First-principles data

At the r2SCAN+rVV10 level, MgFeGe (P4/nmm) (remark: the magnetic order is undecided) shows a magnetic moment of 0.83 μB/atom. At the DFT (r2SCAN) level, Au5Cd8 (I-43m) shows a magnetic moment of 0.00 μB/atom.